DD-PBE0 on HSE06 geometries run on indium gallium zinc oxide (InGaZnO4) in P2/m, Si–vacancy defect pair (SiGa–VZn), Ga and Zn ordered in rows, charge 0, spin 1/2, about C1 symmetry, nucleus: Ga with 4 O at 1.83 to 1.88 Å, 2.45 Å from the atom with the most spin (remark: this charge is never the stable one) finished: quadrupole coupling eQVzz/h of ⁶⁹Ga = -17.9 MHz, net spin on the atom (in its Voronoi cell) = -0.005 electrons
r²SCAN on HSE06 geometries run on beta-Ga2O3 in C2/m, Fe on Ga's site, charge +1, spin 2, on the Ga site with 6 O at a mean 2.00 Å, about C1 symmetry, nucleus: Ga with 4 O at 1.82 to 1.90 Å, 3.32 Å from the atom with the most spin (remark: the ground state is unsure) finished: quadrupole coupling eQVzz/h of ⁶⁹Ga = 21.2 MHz, net spin on the atom (in its Voronoi cell) = 0.006 electrons
DD-PBE0 on HSE06 geometries run on gallium mononitride (GaN), Fe-for-Ga substitution (FeGa), charge 0, spin 5/2, about C3v symmetry, nucleus: Ga with 4 N at 1.94 to 1.95 Å, 3.18 Å from the atom with the most spin, mean of 3 alike finished: quadrupole coupling eQVzz/h of ⁶⁹Ga = 3.44 MHz, net spin on the atom (in its Voronoi cell) = 0.009 electrons